Formula & Symmetry & Method & Remark & Result \\
\hline
Cs3CrF6 & Fm-3m & PET-OMat-S (machine-learned potential) & - & modulus of rigidity (Hill average) 7.55 GPa; E_VRH 20.90 GPa; C11 64.23 GPa; C12 12.69 GPa; C44 2.20 GPa; maximum zone-centre phonon frequency ω_max of the modelled cell 501.8 cm^-1 \\
monoclinic Ag₄Si₂SeSTe₄ & Cm, no. 8 & PET-MAD-S 1.6 (machine-learned potential) & - & modulus of rigidity (Hill average) 11.57 GPa; E_VRH 31.77 GPa; maximum zone-centre phonon frequency ω_max of the modelled cell 397.9 cm^-1; formation energy referenced to the Cmc21 phases of Ag₂SiSeTe₂ and Ag₂SiSTe₂ 0.869 meV per atom; Poisson's ratio (Voigt–Reuss–Hill average) 0.373; polycrystalline longitudinal elastic wave velocity vl 3.200 km/s \\
orthorhombic Ba₅Se₄Te & Immm, no. 71 & MACE-MPA-0 (machine-learned potential) & - & modulus of rigidity (Hill average) 21.94 GPa; E_VRH 54.88 GPa; Poisson's ratio (Voigt–Reuss–Hill average) 0.251; polycrystalline longitudinal elastic wave velocity vl 3.679 km/s; polycrystalline shear wave velocity 2.121 km/s; Debye temperature from elastic constants 207.7 K \\
triclinic Ni₄Sr₄SbAs₃N₂ & P1, no. 1 & MACE-MPA-0 (machine-learned potential) & - & modulus of rigidity (Hill average) 19.98 GPa; E_VRH 52.79 GPa; maximum zone-centre phonon frequency ω_max of the modelled cell 660.5 cm^-1; formation energy referenced to the C2/m phases of Sr₂Ni₂As₂N and Sr₂Ni₂Sb₂N 9.934 meV per atom; Poisson's ratio (Voigt–Reuss–Hill average) 0.321; polycrystalline longitudinal elastic wave velocity vl 3.638 km/s \\
trigonal AlSiCN & P3m1, no. 156 & PBEsol & - & modulus of rigidity (Hill average) 142.8 GPa; E_VRH 349.0 GPa; C11 440.1 GPa; C12 121.4 GPa; C13 84.14 GPa; C33 429.1 GPa \\
CaZn2GaAl & I-4m2 & PET-OMat-S (machine-learned potential) & - & modulus of rigidity (Hill average) 25.54 GPa; E_VRH 66.63 GPa; C11 75.09 GPa; C12 37.52 GPa; C13 51.56 GPa; C33 88.75 GPa \\
cubic Ni₄AuZr & F-43m, no. 216 & SevenNet-0 (machine-learned potential) & - & modulus of rigidity (Hill average) 57.00 GPa; E_VRH 154.9 GPa; C11 246.4 GPa; C12 151.4 GPa; C44 64.41 GPa; maximum zone-centre phonon frequency ω_max of the modelled cell 337.3 cm^-1 \\
monoclinic In₂Po₅ & C2/m, no. 12 & PET-MAD-S 1.6+D3(BJ) (machine-learned potential) & - & modulus of rigidity (Hill average) 10.33 GPa; E_VRH 27.06 GPa; Poisson's ratio (Voigt–Reuss–Hill average) 0.309 \\
Hg3Zn2SeTe4 & Imm2 & PBEsol & - & modulus of rigidity (Hill average) 17.08 GPa; E_VRH 45.69 GPa; Poisson's ratio (Voigt–Reuss–Hill average) 0.338; polycrystalline longitudinal elastic wave velocity vl 3.112 km/s; polycrystalline shear wave velocity 1.541 km/s; Debye temperature from elastic constants 164.8 K \\
monoclinic Pt₂CoSi₃ & P2₁/m, no. 11 & PET-OMat-S (machine-learned potential) & - & modulus of rigidity (Hill average) 66.54 GPa; E_VRH 178.6 GPa; maximum zone-centre phonon frequency ω_max of the modelled cell 418.1 cm^-1; Poisson's ratio (Voigt–Reuss–Hill average) 0.342; polycrystalline longitudinal elastic wave velocity vl 5.064 km/s; polycrystalline shear wave velocity 2.481 km/s \\
HfZrSn & P-62m & PET-OMat-S (machine-learned potential) & - & modulus of rigidity (Hill average) 50.26 GPa; E_VRH 131.0 GPa; C11 181.8 GPa; C12 78.65 GPa; C13 88.17 GPa; C33 133.7 GPa \\
triclinic SnAgSiP₃ & P1, no. 1 & PBEsol & - & modulus of rigidity (Hill average) 33.30 GPa; E_VRH 87.51 GPa; Poisson's ratio (Voigt–Reuss–Hill average) 0.314; polycrystalline longitudinal elastic wave velocity vl 5.249 km/s; polycrystalline shear wave velocity 2.733 km/s; Debye temperature from elastic constants 327.0 K \\
tetragonal NbTaC₂ & P4/nmm, no. 129 & MACE-MPA-0 (machine-learned potential) & - & modulus of rigidity (Hill average) 197.0 GPa; E_VRH 498.7 GPa; C11 606.6 GPa; C12 277.6 GPa; C13 181.1 GPa; C33 702.3 GPa \\
YTiCu3Pd3 & Pm & SevenNet-l3i5 (machine-learned potential) & - & modulus of rigidity (Hill average) 29.79 GPa; E_VRH 82.58 GPa; maximum zone-centre phonon frequency ω_max of the modelled cell 204.6 cm^-1; Poisson's ratio (Voigt–Reuss–Hill average) 0.386; polycrystalline longitudinal elastic wave velocity vl 4.330 km/s; polycrystalline shear wave velocity 1.866 km/s \\
orthorhombic Cr₃V₂ZrNb₆ & Cmmm, no. 65 & MACE-MPA-0 (machine-learned potential) & - & modulus of rigidity (Hill average) 23.77 GPa; E_VRH 68.05 GPa; maximum zone-centre phonon frequency ω_max of the modelled cell 234.1 cm^-1; formation energy referenced to the P4/mmm phases of Nb₂VCr and Nb₂ZrCr 47.04 meV per atom; Poisson's ratio (Voigt–Reuss–Hill average) 0.431; polycrystalline longitudinal elastic wave velocity vl 5.032 km/s \\
monoclinic Ga₂In₂BAs₅ & Cm, no. 8 & PBEsol & - & modulus of rigidity (Hill average) 39.00 GPa; E_VRH 98.44 GPa; Poisson's ratio (Voigt–Reuss–Hill average) 0.262; hardness (Vickers, empirical estimate) 5.889 GPa; polycrystalline longitudinal elastic wave velocity vl 4.661 km/s; polycrystalline shear wave velocity 2.647 km/s \\
hexagonal CuAuZr & P-6m2, no. 187 & EAM (force field) & - & modulus of rigidity (Hill average) 24.92 GPa; E_VRH 69.91 GPa; C11 151.8 GPa; C12 108.0 GPa; C13 89.68 GPa; C33 204.4 GPa \\
Y5GeTe4 & I4/m & PET-OMAD-S (machine-learned potential) & - & modulus of rigidity (Hill average) 28.13 GPa; E_VRH 73.90 GPa; C11 137.8 GPa; C12 38.43 GPa; C13 18.48 GPa; C33 169.2 GPa \\
orthorhombic Zn₃Ca₂ & Immm, no. 71 & PET-MAD-S 1.6 (machine-learned potential) & - & modulus of rigidity (Hill average) 22.66 GPa; E_VRH 57.55 GPa; Poisson's ratio (Voigt–Reuss–Hill average) 0.270 \\
Ag2Cu7 & P-31m & PET-OMat-S (machine-learned potential) & - & modulus of rigidity (Hill average) 35.05 GPa; E_VRH 96.19 GPa; C11 184.8 GPa; C12 104.0 GPa; C13 86.94 GPa; C33 201.8 GPa \\
orthorhombic Pt₃Pd₃Fe₂ & Fmmm, no. 69 & SevenNet-l3i5 (machine-learned potential) & not the ground state & modulus of rigidity (Hill average) 85.90 GPa; E_VRH 227.5 GPa; maximum zone-centre phonon frequency ω_max of the modelled cell 239.2 cm^-1; formation energy referenced to the Pm-3m phases of FePd₃ and FePt₃ -8.334 meV per atom; Poisson's ratio (Voigt–Reuss–Hill average) 0.324; polycrystalline longitudinal elastic wave velocity vl 4.813 km/s \\
tetragonal Ga₄Zr₄TiHf & P4/m, no. 83 & PET-OMat-S (machine-learned potential) & - & modulus of rigidity (Hill average) 68.81 GPa; E_VRH 171.1 GPa; maximum zone-centre phonon frequency ω_max of the modelled cell 260.7 cm^-1; formation energy referenced to the P4/mbm phases of HfZr₂Ga₂ and TiZr₂Ga₂ 2.630 meV per atom; Poisson's ratio (Voigt–Reuss–Hill average) 0.243; polycrystalline longitudinal elastic wave velocity vl 5.231 km/s \\
MgAlGaO4 & Imma & SG4 & - & modulus of rigidity (Hill average) 87.74 GPa; E_VRH 227.1 GPa; formation energy referenced to the Fd-3m phases of MgAl₂O₄ and MgGa₂O₄ 7.209 meV per atom; Poisson's ratio (Voigt–Reuss–Hill average) 0.294; polycrystalline longitudinal elastic wave velocity vl 8.265 km/s; polycrystalline shear wave velocity 4.461 km/s \\
orthorhombic Cu₃Ni₃Co & Imm2, no. 44 & PET-OMat-S (machine-learned potential) & - & modulus of rigidity (Hill average) 73.21 GPa; E_VRH 192.8 GPa; Poisson's ratio (Voigt–Reuss–Hill average) 0.317; polycrystalline longitudinal elastic wave velocity vl 5.497 km/s; polycrystalline shear wave velocity 2.847 km/s; Debye temperature from elastic constants 424.3 K \\
Ti6Ni3AgAl2 & I4mm & EAM (force field) & - & modulus of rigidity (Hill average) 31.23 GPa; E_VRH 84.27 GPa; maximum zone-centre phonon frequency ω_max of the modelled cell 294.2 cm^-1; formation energy referenced to the P4/mmm phases of Ti₃Ni₂Al and Ti₃Ag₂Al 27.43 meV per atom; Poisson's ratio (Voigt–Reuss–Hill average) 0.349; polycrystalline longitudinal elastic wave velocity vl 4.980 km/s \\
In6AlP2As5 & R3m & PBEsol & - & modulus of rigidity (Hill average) 29.16 GPa; E_VRH 75.36 GPa; C11 105.2 GPa; C12 41.27 GPa; C13 34.28 GPa \\
monoclinic Sn₃Hf₅B₄N₄ & Cm, no. 8 & PET-OMat-S (machine-learned potential) & - & modulus of rigidity (Hill average) 61.14 GPa; E_VRH 153.7 GPa; maximum zone-centre phonon frequency ω_max of the modelled cell 869.5 cm^-1; Poisson's ratio (Voigt–Reuss–Hill average) 0.257; polycrystalline longitudinal elastic wave velocity vl 4.443 km/s; polycrystalline shear wave velocity 2.540 km/s \\
monoclinic Hg₂Cd₂S₃Se & Pm, no. 6 & r2SCAN & - & modulus of rigidity (Hill average) 15.37 GPa; E_VRH 42.34 GPa; Poisson's ratio (Voigt–Reuss–Hill average) 0.377; polycrystalline longitudinal elastic wave velocity vl 3.530 km/s; polycrystalline shear wave velocity 1.569 km/s; Debye temperature from elastic constants 176.5 K \\
tetragonal RuSrP & P4/nmm, no. 129 & SevenNet-0 (machine-learned potential) & - & modulus of rigidity (Hill average) 14.09 GPa; E_VRH 37.19 GPa; C11 115.9 GPa; C12 56.74 GPa; C13 7.21 GPa; C33 28.39 GPa \\
SnSi2Ge6C & Cm & MACE-MPA-0 (machine-learned potential) & - & modulus of rigidity (Hill average) 30.19 GPa; E_VRH 78.59 GPa; maximum zone-centre phonon frequency ω_max of the modelled cell 467.9 cm^-1; formation energy referenced to the Cm phases of SnSi₈C and SnGe₈C 13.71 meV per atom; Poisson's ratio (Voigt–Reuss–Hill average) 0.301; hardness (Vickers, empirical estimate) 4.559 GPa \\
tetragonal AuRu₄Sc₅ & P4/mmm, no. 123 & PET-MAD-S 1.6 (machine-learned potential) & - & modulus of rigidity (Hill average) 57.68 GPa; E_VRH 149.8 GPa; C11 238.8 GPa; C12 61.82 GPa; C13 71.20 GPa; C33 226.8 GPa \\
hexagonal Mo₇TiN₈ & P-6m2, no. 187 & PET-OMat-S (machine-learned potential) & - & modulus of rigidity (Hill average) 201.7 GPa; E_VRH 504.3 GPa; C11 567.2 GPa; C12 206.4 GPa; C13 198.5 GPa; C33 694.4 GPa \\